Simulation summary

Ta$_{2}$W$_{3}$CN$_{4}$ (P-6m2) by r2SCAN meta-GGA -> density of states within about 0.2 eV of the Fermi level 0.362 states/eV per atom
Zr$_{5}$Hg (P4/mmm) by MS-PBEl -> density of states within about 0.2 eV of the Fermi level 1.175 states/eV per atom
AlBAsSb (R3m), at 8 GPa by HSEsol -> density of states within about 0.2 eV of the Fermi level 0.225 states/eV per atom, mean Fermi velocity 11.84 10⁵ m/s
Ti$_{2}$Nb$_{3}$CN$_{4}$ (P-6m2) by r2SCAN meta-GGA -> density of states within about 0.2 eV of the Fermi level 0.465 states/eV per atom, shear modulus (Hill average) 117.6 GPa, Young's modulus (Hill average) 311.2 GPa, elastic constant C11 550.0 GPa, elastic constant C12 174.9 GPa, elastic constant C13 108.5 GPa
V$_{5}$Pb (Cmmm) by DFT (PBEsol) -> density of states within about 0.2 eV of the Fermi level 0.915 states/eV per atom, shear modulus (Hill average) 71.99 GPa, Young's modulus (Hill average) 189.6 GPa, Poisson's ratio (Hill average) 0.317, longitudinal speed of sound in a polycrystal 5.527 km/s, transverse speed of sound in a polycrystal 2.860 km/s
PdAg3 (Pm-3m) by PBEsol+SOC (remark: doubtful) -> density of states within about 0.2 eV of the Fermi level 0.281 states/eV per atom
YPO$_{2}$F$_{2}$ (P-4m2) by r2SCAN meta-GGA -> density of states within about 0.2 eV of the Fermi level 0.143 states/eV per atom
Cd$_{5}$Cu (P4/mmm), on the lattice of Au5Cu by r2SCAN+D4+SOC -> density of states within about 0.2 eV of the Fermi level 0.281 states/eV per atom
W$_{2}$Co$_{3}$Al (Cmmm), -3.6% biaxial strain in the (001) plane, other dimensions held by DFT (PBEsol) -> density of states within about 0.2 eV of the Fermi level 0.778 states/eV per atom, energy relative to the unstrained cell 65.86 meV/atom, mean in-plane stress, positive in tension -25.93 GPa
HfAs$_{2}$ (P4/nmm) by r2SCAN meta-GGA -> density of states within about 0.2 eV of the Fermi level 0.305 states/eV per atom
HfRuSn (F-43m) by HISS+SOC -> density of states within about 0.2 eV of the Fermi level 1.113 states/eV per atom, mean Fermi velocity 3.654 10⁵ m/s
Zr5Zn (P-62m) by r2SCAN meta-GGA -> density of states within about 0.2 eV of the Fermi level 0.848 states/eV per atom
Hf$_{3}$ZrO (Pm-3m) by DFT (PBEsol) -> density of states within about 0.2 eV of the Fermi level 0.678 states/eV per atom, shear modulus (Hill average) 79.10 GPa, Young's modulus (Hill average) 200.9 GPa, elastic constant C11 225.9 GPa, elastic constant C12 105.6 GPa, elastic constant C44 94.98 GPa
AlB$_{3}$N$_{3}$As (R3m) by r2SCAN+rVV10 -> density of states within about 0.2 eV of the Fermi level 0.100 states/eV per atom
MnPd$_{2}$In (Fm-3m), +1.5% biaxial strain in the (001) plane, other dimensions held by DFT-LDA -> density of states within about 0.2 eV of the Fermi level 0.510 states/eV per atom, mean Fermi velocity 6.308 10⁵ m/s, spin polarisation near the Fermi level -25.84 %, largest spin moment on one atom 3.711 μB, energy relative to the unstrained cell 6.772 meV/atom, mean in-plane stress, positive in tension 4.691 GPa [expt.: unstrained MnPd2In (cubic, Fm-3m): ordered moment 4.3 μB (for Mn, 4.2 K)]
TaN$_{2}$F$_{4}$ (P-1), +1.5% uniaxial strain along [001] by MVS -> density of states within about 0.2 eV of the Fermi level 0.706 states/eV per atom
Ca$_{2}$BiSb$_{2}$ (Immm), -2.4% biaxial strain in the (100) plane by HSE06 hybrid DFT -> density of states within about 0.2 eV of the Fermi level 0.334 states/eV per atom, energy relative to the unstrained cell 7.537 meV/atom, mean in-plane stress, positive in tension -1.564 GPa
MgZr$_{2}$Au$_{3}$ (P4/mmm) by r2SCAN meta-GGA -> density of states within about 0.2 eV of the Fermi level 0.760 states/eV per atom
Sc$_{3}$PdAg$_{2}$ (P4/mmm) by r2SCAN meta-GGA -> density of states within about 0.2 eV of the Fermi level 0.718 states/eV per atom, Drude plasma energy (mean over directions) 5.217 eV, Drude plasma energy (in the basal plane) 5.535 eV, Drude plasma energy (along c) 4.514 eV, resistivity times mean free path, ρλ (mean over directions) 9.896 10⁻¹⁶ Ω m², resistivity times mean free path, ρλ (in the basal plane) 9.220 10⁻¹⁶ Ω m²
TaRh5 (P-62m) by DFT (PBEsol) -> density of states within about 0.2 eV of the Fermi level 1.199 states/eV per atom, shear modulus (Hill average) 123.8 GPa, Young's modulus (Hill average) 324.9 GPa, elastic constant C11 452.4 GPa, elastic constant C12 206.9 GPa, elastic constant C13 191.2 GPa
Pt$_{2}$Ge (I4/mmm) by TASK -> density of states within about 0.2 eV of the Fermi level 0.236 states/eV per atom, mean Fermi velocity 11.71 10⁵ m/s
TiTaCo2Si2 (Amm2) by DFT (PBEsol) -> density of states within about 0.2 eV of the Fermi level 0.775 states/eV per atom
TiTa3Si2 (Fmm2) by HSE06 hybrid DFT -> density of states within about 0.2 eV of the Fermi level 0.447 states/eV per atom, shear modulus (Hill average) 138.1 GPa, Young's modulus (Hill average) 340.8 GPa, Poisson's ratio (Hill average) 0.234, longitudinal speed of sound in a polycrystal 5.926 km/s, transverse speed of sound in a polycrystal 3.491 km/s
TaRh$_{2}$Ni (P4/mmm) by optB88-vdW -> density of states within about 0.2 eV of the Fermi level 0.874 states/eV per atom, mean Fermi velocity 2.698 10⁵ m/s